Simulation summary

| Formula | Symmetry | System | Theory | W–N nearest-neighbour bond length for charge -1 [angstrom] | W off-site displacement, q = -1 [angstrom] | W–N nearest-neighbour bond length for charge -2 [angstrom] | W off-site displacement, q = -2 [angstrom] | W–N nearest-neighbour bond length for charge -3 [angstrom] | W off-site displacement, q = -3 [angstrom] |
|---|---|---|---|---|---|---|---|---|---|
| Si2CN4 | Aea2 | W on Si's site | HSE06 | 1.96 | 0.32 | 1.69 | 0.88 | 1.80 | 0.87 |